Calculated properties

| compound | system | method | remark | result |
|---|---|---|---|---|
| uncoated rutile-phase SnO2(110) | ordered monolayer of the thiol C11H25NS (R-SH → RS* + H*, R = 11-aminoundecyl, H* on a surface anion) | optB88-vdW on rev-vdW-DF2 geometries | not checked against measurements; sensitive to the slab's thickness; a small difference, which magnifies errors | differential reaction energy per molecule from 2.33 to 3.11 molecules/nm² (negative = favorable) -2.7 eV; differential reaction energy per molecule from 3.11 to 4.66 molecules/nm² (negative = favorable) -1.5 eV |
| bare Au(111) surface | ordered monolayer of C6H6O (R-OH → RO* + ½ H2, R = phenyl) | r2SCAN+rVV10 on rev-vdW-DF2 geometries | not checked against measurements; without the herringbone reconstruction; a small difference, which magnifies errors | differential reaction energy per molecule from 3.43 to 3.92 molecules/nm² (negative = favorable) 1.0 eV; differential reaction energy per molecule from 3.92 to 4.58 molecules/nm² (negative = favorable) 0.5 eV |
| bare TiN(100) | ordered monolayer of the carboxylic acid C12H22O2 (R-COOH → RCOO* + ½ H2, R = undec-10-enyl) | rev-vdW-DF2 | not checked against measurements; a small difference, which magnifies errors | differential reaction energy per molecule from 3.20 to 3.74 molecules/nm² (negative = favorable) -3.9 eV; differential reaction energy per molecule from 3.74 to 4.48 molecules/nm² (negative = favorable) -3.2 eV |
| bare Ni(111) surface | ordered monolayer of the phosphonic acid C12H11O3P (R-PO(OH)2 → RPO3H* + ½ H2, R = biphenyl-4-yl) | rev-vdW-DF2 | not checked against measurements; a small difference, which magnifies errors | differential reaction energy per molecule from 3.21 to 3.85 molecules/nm² (negative = favorable) -2.3 eV; differential reaction energy per molecule from 3.85 to 4.81 molecules/nm² (negative = favorable) -1.7 eV |